First-principles data

[r2SCAN] NbBe3 intermetallic (space group R-3m), (0001) surface: adsorption energy of whole H2 in r2SCAN = -0.34 eV
[r2SCAN] Fe2Co5 intermetallic (space group C2/m), (401) surface: adsorption energy of whole H2 in r2SCAN = -0.21 eV
[r2SCAN] Y2Zr2N3 (space group C2/m), (31-1) surface: adsorption energy of whole H2 in r2SCAN = -0.12 eV
[r2SCAN] wolframite-type O4ScTa, (11-1) surface: adsorption energy of whole H2 in r2SCAN = -0.18 eV
[r2SCAN] NaCl-type CHf, (100) surface: adsorption energy of whole H2 in r2SCAN = -0.13 eV
[r2SCAN] TmAgTe2 (space group P-421m), (001) surface: adsorption energy of whole H2 in r2SCAN = -0.16 eV
[r2SCAN] D022 Al3Ti (space group I4/mmm), (112) surface: adsorption energy of whole H2 in r2SCAN = -0.56 eV
[r2SCAN] hafnium tin oxide HfSnO4 (space group Cmmm), (100) surface: adsorption energy of whole H2 in r2SCAN = -0.17 eV
[r2SCAN] scandium tin antimonide Sc10Sn3Sb3 (space group P-62m), (0001) surface: adsorption energy of whole H2 in r2SCAN = -0.19 eV
[r2SCAN] BaGe5 (space group Imma), (001) surface: adsorption energy of whole H2 in r2SCAN = -0.05 eV
[r2SCAN] ZrNbB2 (space group Amm2), (001) surface: adsorption energy of whole H2 in r2SCAN = -0.53 eV
[r2SCAN] titanium niobium nitride Ti4NbN4 (space group I4/m), (001) surface: adsorption energy of whole H2 in r2SCAN = -0.12 eV
[r2SCAN] TmPtGa5 (space group P4/mmm), (112) surface: adsorption energy of whole H2 in r2SCAN = -0.26 eV
[r2SCAN] copper beryllium tin sulfide Cu2BeSnS4 (space group I-4), (100) surface: adsorption energy of whole H2 in r2SCAN = -0.07 eV
[r2SCAN] Ni3Cu4Zn (space group C2/m), (31-1) surface: adsorption energy of whole H2 in r2SCAN = -0.48 eV
[r2SCAN] Pr3Cu4Sn4 intermetallic (space group Immm), (011) surface: adsorption energy of whole H2 in r2SCAN = -0.18 eV
[r2SCAN] Bi4CdSe7 (space group P-3m1), (0001) surface: adsorption energy of whole H2 in r2SCAN = -0.05 eV
[r2SCAN] Y4Al2O9 (space group P21/c), (20-1) surface: adsorption energy of whole H2 in r2SCAN = -0.25 eV
[r2SCAN] calcium titanium oxide CaTiO3 (space group R-3), (01-12) surface: adsorption energy of whole H2 in r2SCAN = -0.13 eV
[r2SCAN] MgHf5N6 (space group C2/m), (131) surface: adsorption energy of whole H2 in r2SCAN = -0.13 eV
[r2SCAN] SrZn2As2 (space group P-3m1), (10-11) surface: adsorption energy of whole H2 in r2SCAN = -0.08 eV
[r2SCAN] K2Ti8O17 (space group C2/m), (20-1) surface: adsorption energy of whole H2 in r2SCAN = -0.10 eV
[r2SCAN] scandium tantalum nitride Sc4TaN5 (space group Immm), (010) surface: adsorption energy of whole H2 in r2SCAN = -0.10 eV
[r2SCAN] As4GaGeRb (space group Pnma), (001) surface: adsorption energy of whole H2 in r2SCAN = -0.08 eV